When the second transition state in the aqueous cleavage of the Si-O bond of Si(CH=CH2)(CH3)2-OSiH3 (a cluster model of a silylated oxide or low-k film) by water (helped by H3PO4) (3 further explicit waters, etchant at 1 mol/L, associative path; at this point: Si-O breaks and 2 H transfers) is calculated with ωB97M-V/SMD//B3LYP-D4, the Wiberg bond order (WBO) of the silicon–oxygen bond to the leaving group is 0.21, the q_IAO(central Si) is 1.49 e and the leaving O atom charge (IAO) is -0.87 e.

When the second intermediate in the aqueous cleavage of the Si-O bond of SiF3-OSiH3 (a cluster model of SiO2) by water (no further explicit waters, etchant at 1 mol/L, associative path; at this point: adduct) is calculated with ωB97M-V/SMD//B3LYP-D4, the Wiberg bond order (WBO) of the silicon–oxygen bond to the leaving group is 0.34, the q_IAO(central Si) is 2.06 e and the leaving O atom charge (IAO) is -0.81 e.

We ran ωB97M-V/SMD//B3LYP-D4 on the third transition state in the aqueous cleavage of the Si-O bond of Si(OH)3-OSi(CH3)3 (a cluster model of a silylated oxide or low-k film) by HF (3 further explicit waters, etchant at 1 mol/L, associative path; at this point: Si-O breaks) and found that its Wiberg bond order (WBO) of the silicon–oxygen bond to the leaving group is 0.24, its q_IAO(central Si) is 1.94 e and its leaving O atom charge (IAO) is -0.85 e.

We ran ωB97M-V/SMD//B3LYP-D4 on the second intermediate in the aqueous cleavage of the Si-O bond of Si(OH)3-OCH3 (a cluster model of deposited SiO2) by H3PO4 (3 further explicit waters, etchant at 1 mol/L, associative path; at this point: adduct) and found that its Wiberg bond order (WBO) of the silicon–oxygen bond to the leaving group is 0.36, its q_IAO(central Si) is 1.89 e and its leaving O atom charge (IAO) is -0.57 e.

When the second intermediate in the aqueous cleavage of the Si-O bond of Si(OH)3-OSi(OH)3 (a cluster model of SiO2) by HF (1 further explicit water, etchant at 1 mol/L, associative path; at this point: adduct) is calculated with ωB97M-V/SMD//B3LYP-D4, the Wiberg bond order (WBO) of the silicon–oxygen bond to the leaving group is 0.66, the q_IAO(central Si) is 1.94 e, the leaving O atom charge (IAO) is -1.03 e and the new-bond Si–F Wiberg index is 0.52.

When the initial intermediate of aqueous acid hydrolysis with H₃O⁺ of the Si-O bond in Si(OH)₂F-OSi(OH)₃, a cluster model for SiO₂ (2 further explicit waters, etchant at 1 mol/L, associative path; at this point: adduct) is calculated with ωB97M-V/SMD//B3LYP-D4, the Wiberg bond order (WBO) of the silicon–oxygen bond to the leaving group is 0.67, the q_IAO(central Si) is 1.95 e and the leaving O atom charge (IAO) is -1.02 e.

When the intermediate in H₃PO₄-assisted hydrolysis of the Si-O bond of Si(GeH₃)₃-OH, a SiGe cluster model, in aqueous solution (3 further explicit waters, etchant at 1 mol/L, associative path; at this point: adduct) is calculated with ωB97M-V/SMD//B3LYP-D4, the Wiberg bond order (WBO) of the silicon–oxygen bond to the leaving group is 0.44, the q_IAO(central Si) is 0.52 e and the leaving O atom charge (IAO) is -0.72 e.

We ran ωB97M-V/SMD//B3LYP-D4 on the first intermediate in the aqueous cleavage of the Si-O bond of Si(NH2)2(OH)-OSiH3 (a cluster model of silicon oxynitride) by F⁻ with NH4⁺ (3 further explicit waters, etchant at 1 mol/L, its parts already together, associative path; at this point: adduct) and found that its Wiberg bond order (WBO) of the silicon–oxygen bond to the leaving group is 0.57, its q_IAO(central Si) is 1.79 e and its leaving O atom charge (IAO) is -1.04 e.

We ran ωB97M-V/SMD//B3LYP-D4 on the intermediate in the aqueous cleavage of the Si-O bond of Si(OSiH3)2(CH3)-OSiH3 (a cluster model of a low-k organosilicate) by H3PO4 (3 further explicit waters, etchant at 1 mol/L, associative path; at this point: adduct) and found that its Wiberg bond order (WBO) of the silicon–oxygen bond to the leaving group is 0.54.

We ran ωB97M-V/SMD//B3LYP-D4 on the third intermediate in the aqueous cleavage of the Si-O bond of Si(OH)2F-OSi(OH)3 (a cluster model of SiO2) by acid hydrolysis with H3O⁺ (1 further explicit water, etchant at 1 mol/L, associative path; at this point: adduct) and found that its Wiberg bond order (WBO) of the silicon–oxygen bond to the leaving group is 0.31, its q_IAO(central Si) is 1.96 e and its leaving O atom charge (IAO) is -0.83 e.

When the third intermediate in the aqueous cleavage of the Si-O bond of Si(OSiH3)3-OH (a cluster model of SiO2) by water (helped by NH3) (3 further explicit waters, etchant at 1 mol/L, associative path; at this point: adduct) is calculated with ωB97M-V/SMD//B3LYP-D4 (remark: a structure keeps a stray imaginary mode), the Wiberg bond order (WBO) of the silicon–oxygen bond to the leaving group is 0.44, the q_IAO(central Si) is 1.86 e and the leaving O atom charge (IAO) is -0.75 e.

We ran ωB97M-V/SMD//B3LYP-D4 on the second transition state in the aqueous cleavage of the Si-O bond of Si(OH)3-OSi(NH2)3 (a cluster model of silicon oxynitride) by HF (3 further explicit waters, etchant at 1 mol/L, associative path; at this point: Si-O breaks) and found that its Wiberg bond order (WBO) of the silicon–oxygen bond to the leaving group is 0.19, its q_IAO(central Si) is 1.94 e and its leaving O atom charge (IAO) is -1.05 e.

When the first intermediate of aqueous Si-N bond cleavage by H2O, assisted by H₃PO₄, in Si(NH₂)₃-NH₂ (silicon nitride cluster model) (3 further explicit waters, etchant at 1 mol/L, associative path; at this point: adduct) is calculated with ωB97M-V/SMD//B3LYP-D4, the new-bond Si–O Wiberg index is 0.38.

When the second transition state in the aqueous cleavage of the Si-O bond of Si(OH)3-OH by OH⁻ (4 further explicit waters, etchant at 1 mol/L, associative path; at this point: Si-O breaks) is calculated with ωB97M-V/SMD//B3LYP-D4, the Wiberg bond order (WBO) of the silicon–oxygen bond to the leaving group is 0.22, the q_IAO(central Si) is 1.89 e and the leaving O atom charge (IAO) is -0.90 e.

When the intermediate in the aqueous cleavage of the Si-O bond of Si(CH3)2(OH)-OSi(OH)3 (a cluster model of a low-k organosilicate) by HO2⁻ (keeping its O-O bond) (3 further explicit waters, etchant at 1 mol/L, associative path; at this point: adduct) is calculated with ωB97M-V/SMD//B3LYP-D4, the Wiberg bond order (WBO) of the silicon–oxygen bond to the leaving group is 0.66, the q_IAO(central Si) is 1.65 e and the leaving O atom charge (IAO) is -1.01 e.

When the first transition state in the aqueous cleavage of the Si-O bond of Si(OH)3-OH by water (helped by H2SO4) (3 further explicit waters, etchant at 1 mol/L, its parts already together, associative path; at this point: Si-O forms and H transfer) is calculated with ωB97M-V/SMD//B3LYP-D4, the Wiberg bond order (WBO) of the silicon–oxygen bond to the leaving group is 0.52, the q_IAO(central Si) is 1.91 e, the leaving O atom charge (IAO) is -0.73 e and the Si-O Wiberg bond order (forming bond) is 0.22.

We ran ωB97M-V/SMD//B3LYP-D4 on the first transition state in the aqueous cleavage of the Si-O bond of Si(OH)3-OSi(OH)3 (a cluster model of SiO2) by HF (no further explicit waters, etchant at 1 mol/L, associative path; at this point: Si-F forms and H transfer) and found that its Wiberg bond order (WBO) of the silicon–oxygen bond to the leaving group is 0.76, its q_IAO(central Si) is 1.97 e, its leaving O atom charge (IAO) is -1.02 e and its Si-F Wiberg bond order (forming bond) is 0.19.

We ran ωB97M-V/SMD//B3LYP-D4 on the intermediate in the aqueous cleavage of the Si-O bond of Si(OH)2-O in the ring Si(OH)2O(SiH2O) (a cluster model of strained SiO2) by H3PO4 (3 further explicit waters, etchant at 1 mol/L, associative path; at this point: adduct) and found that its Wiberg bond order (WBO) of the silicon–oxygen bond to the leaving group is 0.51, its q_IAO(central Si) is 1.87 e and its leaving O atom charge (IAO) is -1.08 e.

When the second saddle point on the path by which water cleaves the Si–O bond of the SiO₂ model compound SiF₃-OSi(OH)₃ in aqueous solution (2 further explicit waters, in pure water, associative path; at this point: H transfer) is calculated with ωB97M-V/SMD//B3LYP-D4, the Wiberg bond order (WBO) of the silicon–oxygen bond to the leaving group is 0.66, the q_IAO(central Si) is 2.02 e and the leaving O atom charge (IAO) is -1.03 e.

We ran ωB97M-V/SMD//B3LYP-D4 on the first TS of aqueous Si-O scission in SiF₃-OSi(OH)₃ (SiO₂ cluster model) by H₂O₂, its O-O bond preserved (3 further explicit waters, etchant at 1 mol/L, associative path; at this point: Si-O forms and H transfer) and found that its Wiberg bond order (WBO) of the silicon–oxygen bond to the leaving group is 0.74, its q_IAO(central Si) is 2.08 e, its leaving O atom charge (IAO) is -1.02 e and its Si-O Wiberg bond order (forming bond) is 0.23.

When the first transition state in the aqueous cleavage of the Si-O bond of Si(OH)2-O in the ring Si(OH)2O(SiH2O)2 (a cluster model of strained SiO2) by HF2⁻ with NH4⁺ (3 further explicit waters, etchant at 1 mol/L, its parts already together, associative path; at this point: Si-F forms and H transfer) is calculated with ωB97M-V/SMD//B3LYP-D4, the Wiberg bond order (WBO) of the silicon–oxygen bond to the leaving group is 0.69, the q_IAO(central Si) is 1.90 e, the leaving O atom charge (IAO) is -1.02 e and the Si-F Wiberg bond order (forming bond) is 0.21.

When the fourth intermediate in the aqueous cleavage of the Si-O bond of SiF3-OSi(OH)3 (a cluster model of SiO2) by H3PO4 (4 further explicit waters, etchant at 1 mol/L, associative path; at this point: adduct) is calculated with ωB97M-V/SMD//B3LYP-D4, the Wiberg bond order (WBO) of the silicon–oxygen bond to the leaving group is 0.32, the q_IAO(central Si) is 1.96 e and the leaving O atom charge (IAO) is -0.84 e.

We ran ωB97M-V/SMD//B3LYP-D4 on the second transition state in the aqueous cleavage of the Si-O bond of Si(CH2OH)(OH)2-OSiH3 (a cluster model of a low-k film or a silane's monolayer) by F⁻ (3 further explicit waters, etchant at 1 mol/L, associative path; at this point: Si-O breaks) and found that its Wiberg bond order (WBO) of the silicon–oxygen bond to the leaving group is 0.19, its q_IAO(central Si) is 1.83 e and its leaving O atom charge (IAO) is -1.04 e.

When the second transition state in the aqueous cleavage of the Si-O bond of SiH3-OH by water (3 further explicit waters, in pure water, associative path; at this point: Si-O breaks and 2 H transfers) is calculated with ωB97M-V/SMD//B3LYP-D4, the Wiberg bond order (WBO) of the silicon–oxygen bond to the leaving group is 0.47, the q_IAO(central Si) is 1.02 e and the leaving O atom charge (IAO) is -0.91 e.

We ran ωB97M-V/SMD//B3LYP-D4 on the third transition state in the aqueous cleavage of the Si-O bond of SiF3-OGa(OH)2(H2O) (a cluster model of a silicate of Ga) by HF with H3O⁺ (3 further explicit waters, etchant at 1 mol/L, its parts already together, associative path; at this point: Si-O forms and H transfer) and found that its Wiberg bond order (WBO) of the silicon–oxygen bond to the leaving group is 0.57, its q_IAO(central Si) is 2.06 e, its leaving O atom charge (IAO) is -0.80 e and its Si-O Wiberg bond order (forming bond) is 0.06.

We ran ωB97M-V/SMD//B3LYP-D4 on the second transition state in the aqueous cleavage of the Si-O bond of Si(CH3)F2-OSiH3 (a cluster model of a low-k organosilicate) by water (3 further explicit waters, in pure water, associative path; at this point: Si-O breaks and 3 H transfers) and found that its Wiberg bond order (WBO) of the silicon–oxygen bond to the leaving group is 0.49, its q_IAO(central Si) is 1.86 e and its leaving O atom charge (IAO) is -1.00 e.

We ran ωB97M-V/SMD//B3LYP-D4 on the first transition state in the aqueous cleavage of the Si-O bond of SiF-O at a corner of the prism Si6O9, on the edge between its two triangles, whose other corners bear H (a cluster model of SiO2) by acid hydrolysis with H3O⁺ (3 further explicit waters, etchant at 1 mol/L, associative path; at this point: Si-O forms) and found that its Wiberg bond order (WBO) of the silicon–oxygen bond to the leaving group is 0.70, its q_IAO(central Si) is 1.97 e, its leaving O atom charge (IAO) is -1.00 e and its Si-O Wiberg bond order (forming bond) is 0.19.

When the first transition state in the aqueous cleavage of the Si-O bond of Si(OSiH3)F2-OSiH3 (a cluster model of SiO2) by H3PO4 (2 further explicit waters, etchant at 1 mol/L, associative path; at this point: Si-O forms) is calculated with ωB97M-V/SMD//B3LYP-D4, the Wiberg bond order (WBO) of the silicon–oxygen bond to the leaving group is 0.74, the q_IAO(central Si) is 2.00 e, the leaving O atom charge (IAO) is -1.02 e and the Si-O Wiberg bond order (forming bond) is 0.25.

We ran ωB97M-V/SMD//B3LYP-D4 on the first transition state for Si–O bond cleavage in Si(OH)₂F-OSiH₃ (SiO₂ cluster model) by HF in water (6 further explicit waters, etchant at 1 mol/L, associative path; at this point: Si-F forms) and found that its Wiberg bond order (WBO) of the silicon–oxygen bond to the leaving group is 0.71, its q_IAO(central Si) is 1.96 e, its leaving O atom charge (IAO) is -1.02 e and its Si-F Wiberg bond order (forming bond) is 0.20.

We ran ωB97M-V/SMD//B3LYP-D4 on the second saddle point along the aqueous acid-hydrolysis pathway for Si-O bond scission in Si(OH)F₂-OSiH₃ by H₃O⁺ (SiO₂ cluster model) (1 further explicit water, etchant at 1 mol/L, associative path; at this point: H transfer) and found that its Wiberg bond order (WBO) of the silicon–oxygen bond to the leaving group is 0.47, its q_IAO(central Si) is 2.02 e and its leaving O atom charge (IAO) is -0.86 e.

When the first transition state in the aqueous cleavage of the Si-O bond of Si(OH)3-OB(OH)2 (a cluster model of borosilicate glass) by F⁻ with NH4⁺ (3 further explicit waters, etchant at 1 mol/L, its parts already together, associative path; at this point: Si-F forms) is calculated with ωB97M-V/SMD//B3LYP-D4, the Wiberg bond order (WBO) of the silicon–oxygen bond to the leaving group is 0.69, the q_IAO(central Si) is 1.92 e, the leaving O atom charge (IAO) is -0.88 e and the Si-F Wiberg bond order (forming bond) is 0.20.

When the first transition state in the aqueous cleavage of the Si-O bond of Si(OH)3-OGe(OH)3 (a cluster model of SiGe's oxide) by H2F3⁻ (3 further explicit waters, etchant at 1 mol/L, associative path; at this point: Si-F forms) is calculated with ωB97M-V/SMD//B3LYP-D4, the Wiberg bond order (WBO) of the silicon–oxygen bond to the leaving group is 0.71, the q_IAO(central Si) is 1.91 e, the leaving O atom charge (IAO) is -0.98 e and the Si-F Wiberg bond order (forming bond) is 0.22.